Computed values

Ca3Mg3Sr [Cmmm] by r2SCAN → density of electronic states at εF 0.73 per eV per atom
AgGaSc4Zn2 [R-3m] by r2SCAN → density of electronic states at εF 0.67 per eV per atom
BFe6Zn2 [Fm-3m] by r2SCAN → density of electronic states at εF 0.35 per eV per atom
InGa2Sn [Cmcm] by r2SCAN → density of electronic states at εF 0.40 per eV per atom
Mn3Pd12Rh [P4/mmm] by r2SCAN → density of electronic states at εF 0.78 per eV per atom
BMgRh3 [Imm2] by r2SCAN → density of electronic states at εF 0.76 per eV per atom
Au3InY [Pmmn] by r2SCAN → density of electronic states at εF 0.36 per eV per atom
HfCo2Ga3 [P6/mmm] by r2SCAN → density of electronic states at εF 0.33 per eV per atom